Simulation summary

When O12 Ta2 V3 [Pbcn] is calculated with r2SCAN meta-GGA, the formation energy is -2.8 eV/atom. When O5 Sr6 [P-1] is calculated with r2SCAN+rVV10, the surface energy of the lowest termination of the easiest face is 0.41 J/m². When the Cu1 Mn3(001) surface [P4/nmm] is calculated with r2SCAN meta-GGA, the work function is 4.3 eV. When the Li1 Ni5 O6(131) surface [C2/m] (slab: large) is calculated with RPBE, the adsorption energy of OH by RPBE is 0.88 eV, the adsorption energy of OOH by RPBE is 3.83 eV and the adsorption energy of OH less that of OOH by RPBE is -2.95 eV. We ran r2SCAN meta-GGA on Ag1 O5 Ti2 [Cmcm] and found that its magnetic moment is 0.0 μB/atom. When Hf6IrGa2 [I4/mcm] is calculated with r2SCAN meta-GGA, the shear modulus is 32 GPa and the Young's modulus is 88 GPa. We ran r2SCAN meta-GGA on B2 C3 Ta4 [P-6m2] and found that its shear modulus is 206 GPa and its Young's modulus is 510 GPa. When the (010) surface of VO2F [Cmcm] is calculated with r2SCAN+rVV10, the surface energy is 0.2 J/m2. When O3 Sr2 Zn1 [Immm] is calculated with r2SCAN+U, the bulk modulus is 103 GPa. We ran r2SCAN meta-GGA on Fe1 Hf1 Mo17 Ni1 S39 Ti2 [P1] (remark: the magnetic order is undecided) and found that its largest atomic moment is 3.27 μB, its magnetisation is 0.05 T, its size of the spin polarisation at Fermi level is 27 % and its lead of parallel spins over the best other order is 0.1 meV per magnetic atom. When ordered AgGa0.5Al0.5O2 [P-3m1] is calculated with the study of doping limits (r2SCAN, against HSE06's band edges), the p-type doping limit above the valence-band top is -0.41 eV. When the (111) surface of Pr2Tm3Ru2 [C2/c] is calculated with r2SCAN meta-GGA, the surface energy is 1.1 J/m2. When Ca1 Gd2 Hf1 K1 O8 Sc1 [P-421m] is calculated with HSE06 hybrid DFT, the calculated band gap is 4.5 eV. When As1 Nd1 O1 Zn1 [P4/nmm] (gap: HSE06, wavelength: 589, thickness: 500) is calculated with r2SCAN with independent particles and HSE06's gap, at long wavelengths, the long-wave refractive index by independent particles is 2.95 and the long-wave birefringence by independent particles is 0.191. When the (100) surface of LiSi2P3 [Cmc21] (slab: large) is calculated with the study of adsorption in HSE06 (starting from r2SCAN's structures) (remark: at this coverage), the adsorption energy of H by HSE06 is 0.35 eV. When Ag1 C2 O6 Sc1 [P63/m] is calculated with r2SCAN meta-GGA, the volume is 12 Å³/atom. We ran G₀W₀@r2SCAN on B1 Ga1 H4 [F-43m] and found that its calculated band gap by G0W0 is 5.39 eV. When Hg3 Ir3 Pt2 Te6 [Cmcm] is calculated with RPBE (remark: on (001)), the potential of zero charge in RPBE is -0.12 V and the double layer's capacitance in RPBE is 15.1 μF/cm². When F6 Sn1 Sr1 [P42/m] is calculated with r2SCAN, averaged at 300 K, over all directions, the mean hole mass is 7.63 mₑ. We ran r2SCAN meta-GGA on CuSc7Zr4N12 [R-3m] and found that its shear modulus is 109 GPa and its Young's modulus is 279 GPa. When the Ca1 N2 W1(0001) surface [P63/mmc] is calculated with r2SCAN+rVV10 (remark: may be polar), the surface energy is 4.1 J/m2. We ran r2SCAN+rVV10 on Ni3Sb2Se [Cmcm] and found that its formation energy is -0.2 eV/atom. We ran r2SCAN+rVV10 on Bi1 F8 Ga1 [C2/m] and found that its electrons' distance to the next band at their edge is 0.47 eV, its holes' least distance to the next band, among the states near their edge is 0.01 eV, its hole mass in the lightest direction is 14.83 mₑ, its distance from the holes' edge to the other spin's is 0.00 eV and its holes' distance to the next band at their edge is 0.17 eV. When As4 Fe8 Ga1 K1 Mn2 [P2/m] is calculated with r2SCAN meta-GGA, the volume is 16 Å³/atom. We ran r2SCAN meta-GGA on Nb3CuC2S2 [P3m1] and found that its magnetic moment is 0.0 μB/atom. We ran HSE06+D3 on CdCl2·H2O [P-1] and found that its calculated band gap is 5.0 eV. We ran r2SCAN meta-GGA on the Mg9 Mn1 O10(001) surface [Cmmm] and found that its surface energy is 1.0 J/m2. We ran r2SCAN meta-GGA on Mo2 O8 Th1 [P212121] and found that its formation energy is -2.7 eV/atom. Measurements on Mo2 O8 Th1 (phase not stated) find a formation enthalpy of -2742.2 kJ/mol, or -2.5837 eV/atom (298.15 K, solution calorimetry). When Ag2 O10 U1 W2 [Pnma] is calculated with r2SCAN meta-GGA, the shear modulus is 33 GPa and the Young's modulus is 89 GPa. When the Ba2 H6 Rh1(551) surface [Fm-3m] is calculated with r2SCAN meta-GGA, the surface energy is 0.6 J/m2. When a neutral oxygen vacancy in As6 Cd1 Hf1 O24 Sc4 [Imm2] is calculated with r2SCAN meta-GGA, the change of the net moment by a vacancy is 0.00 μB. We ran r2SCAN meta-GGA on the Al1 Ge1 Si2 Ti2(001) surface [Amm2] (slab: large) and found that its adsorption energy of H by r2SCAN is -0.19 eV.